Fe1 Ni6 Pd1 (P-6m2), Mn incorporated on the Ni sublattice (MnNi) (site 1 of 2), on 1 of 18 sublattice sites by HISS -> density of states within about 0.4 eV of the Fermi level 0.232 states/eV per atom, spin polarisation near the Fermi level -22.44 %, net spin moment of the cell 29.82 μB, largest spin moment on one atom 4.161 μB